[HSE06 on r²SCAN geometries] interstitial Mn in amorphous Al2O3, defect charge 0, energetically preferred site of each cell, arithmetic mean over cells (remark: not checked against measurements; a learned potential made the glass; an electronic state is unsure): solution energy (against a free Mn atom) = -0.14 eV
[HSE06 on r²SCAN geometries] interstitial Co in amorphous HfAl2O5, charge state q = +2, electron chemical potential at midgap, average over the cells' most stable sites (remark: not checked against measurements; a learned potential made the glass): solution energy (against a free Co atom) = -4.01 eV
[RPBE on r²SCAN geometries] tantalum nitride (TaN) in P-6m2, tin in an interstitial position (remark: not checked against measurements; it pushes an atom of N off its site): solution energy (against bulk Sn) = 14.15 eV
[r²SCAN on r²SCAN+rVV10 geometries] a-Zr2Al2O7, one triplet O2 molecule, energetically preferred site in one glass model, centered 0.97 Å from the nearest atom of the unperturbed network, closest approach O–Al at 2.00 Å (remark: not checked against measurements; a learned potential made the glass; bonds of the glass change; the search can miss sites where the gas takes an electron or reacts): solution energy (from the free gas, negative if bound) = 1.89 eV
[optB86b-vdW on r²SCAN geometries] Nb4N3 in I4/mmm, Sn on N's site, the lowest of the inequivalent sites, rich limits set by the pure elements or spontaneous vacancies, ignoring other compounds (remark: not checked against measurements): solution energy (Nb-rich, Sn from bulk Sn) = 7.06 eV, solution energy (N-rich, Sn from bulk Sn) = 9.74 eV
[optB86b-vdW on r²SCAN geometries] ZrB2 in P6/mmm, Zn on B's site (remark: not checked against measurements; may not be converged with the cell's size): solution energy (against bulk Zn and bulk B) = 2.90 eV
[r²SCAN] interstitial Ge in amorphous ZrB2, seeded in the largest open-volume sites and relaxed, site-averaged (remark: not checked against measurements; a learned potential made the glass): solution energy (against bulk Ge) = 0.99 eV
[r²SCAN] zirconium carbide (ZrC) in Fm-3m, titanium in an interstitial position (remark: not checked against measurements): solution energy (against bulk Ti) = 5.89 eV